Calculated properties

hexagonal SrZrSi3O9 in P-6c2, free carriers (electrons) / HSE06 with spin–orbit coupling / thermoelectric power (TEP) at 300 K with doping of 1e+18 per cubic centimetre -441 μV/K / thermoelectric power (TEP) at 300 K with doping of 1e+19 per cubic centimetre -248 μV/K / thermoelectric power (TEP) at 300 K with doping of 1e+20 per cubic centimetre -89 μV/K / thermoelectric power (TEP) at 300 K with doping of 1e+21 per cubic centimetre -73 μV/K
rhombohedral Sc3IrO6 in R-3, at 300 K / r2SCAN meta-GGA / frequency below which phonons contribute 50% of κ_L in 100 nm grains 89 cm-1 / frequency below which phonons contribute 90% of κ_L in 100 nm grains 267 cm-1
monoclinic AgInSeS in Cc / HSE06 with spin–orbit coupling / thermoelectric power of the undoped crystal along its lowest-resistivity direction at 900 K -491 μV/K / 900 K undoped thermopower along the axis of second-highest σ -489 μV/K / thermopower S at 900 K (undoped, direction of third-highest electrical conductivity) -519 μV/K
orthorhombic Tl3AsS4 in Pnma / r2SCAN+rVV10 / average phonon frequency of the Tl atoms 44 cm-1 / average phonon frequency of the As atoms 219 cm-1 / average phonon frequency of the S atoms 204 cm-1
orthorhombic TiPtSi in Pnma, free carriers (electrons) / HSE06 with spin–orbit coupling / thermoelectric power (TEP) at 300 K with doping of 1e+18 per cubic centimetre 24 μV/K / thermoelectric power (TEP) at 300 K with doping of 1e+19 per cubic centimetre 21 μV/K / thermoelectric power (TEP) at 300 K with doping of 1e+20 per cubic centimetre -4 μV/K / thermoelectric power (TEP) at 300 K with doping of 1e+21 per cubic centimetre -21 μV/K
tetragonal ZnInGaTe4 in I-4 / r2SCAN with spin–orbit coupling / intrinsic electrical conductivity in the a direction divided by the relaxation time at 600 K 3.1e-05 ×10¹⁸ per Ω m s / intrinsic electrical conductivity in the a direction divided by the relaxation time at 900 K 0.0037 ×10¹⁸ per Ω m s / undoped electrical conductivity over relaxation time along the c axis at 600 K 2.4e-05 ×10¹⁸ per Ω m s / undoped electrical conductivity over relaxation time along the c axis at 900 K 0.0028 ×10¹⁸ per Ω m s
B20 NiSi in P213, at 600 K / r2SCAN meta-GGA (remark: metallic, and in good metals electrons carry most of the heat; by r2SCAN, their part is 21 W/(m K) at 300 K; the lattice part leaves out scattering by electrons, so may be too high) / lattice thermal conductivity 1.8 W/mK / lattice thermal conductivity κ_pure of isotopically pure material 1.8 W/mK / κ_lat (grain size 100 nm) 1.7 W/mK / lattice component of thermal diffusivity 0.50 mm²/s / heat capacity at constant volume (C_v) 3.61 MJ/(m³ K) / mode-heat-capacity-weighted average anharmonic linewidth as a percentage of frequency 6.6
orthorhombic bismuth metasilicate (Bi2SiO5) in Cmc21 / r2SCAN meta-GGA / theoretical energy gap of the non-polar reference 3.29 eV
trigonal InAlTeO6 in P-31c, p-type carriers / r2SCAN with spin–orbit coupling (remark: The holes are so heavy that they may hop rather than move in bands, which the calculation assumes) / thermoelectric power (TEP) at 600 K with doping of 1e+18 per cubic centimetre 905 μV/K / thermoelectric power (TEP) at 600 K with doping of 1e+19 per cubic centimetre 707 μV/K / thermoelectric power (TEP) at 600 K with doping of 1e+20 per cubic centimetre 508 μV/K / thermoelectric power (TEP) at 600 K with doping of 1e+21 per cubic centimetre 310 μV/K
BaPtTeO6 in P312 / r2SCAN meta-GGA / V/N 15.5 Å^3/atom
ζ-divanadium pentoxide in C2/m, free carriers (electrons) / HSE06 with spin–orbit coupling / thermoelectric power (TEP) at 300 K with doping of 1e+18 per cubic centimetre -626 μV/K / thermoelectric power (TEP) at 300 K with doping of 1e+19 per cubic centimetre -427 μV/K / thermoelectric power (TEP) at 300 K with doping of 1e+20 per cubic centimetre -231 μV/K / thermoelectric power (TEP) at 300 K with doping of 1e+21 per cubic centimetre -51 μV/K
monoclinic AgGa5Te8 in C2 / r2SCAN with spin–orbit coupling (remark: The undoped crystal's own electrons and holes change the coefficient by 10 μV/K or more up to 10¹⁸ per cm³ at 300 K, up to 10¹⁹ at 600 K and up to 10²⁰ at 900 K, and the second set's often at heavier doping and lower temperature too. Those values, of which some even have their sign reversed, hang on the gap, and on giving electrons and holes the same relaxation time. r2SCAN usually makes a gap too narrow. HSE06 gives these bands a gap of 0.56 eV) / relaxation-time-normalized electrical conductivity of the undoped crystal along its most conductive axis at 300 K 0.020 ×10¹⁸ per Ω m s / relaxation-time-normalized electrical conductivity of the undoped crystal along its most conductive axis at 600 K 0.43 ×10¹⁸ per Ω m s / relaxation-time-normalized electrical conductivity of the undoped crystal along its most conductive axis at 900 K 1.6 ×10¹⁸ per Ω m s / second-highest principal conductivity over scattering time at 300 K without doping 0.015 ×10¹⁸ per Ω m s / second-highest principal conductivity over scattering time at 600 K without doping 0.32 ×10¹⁸ per Ω m s / second-highest principal conductivity over scattering time at 900 K without doping 1.3 ×10¹⁸ per Ω m s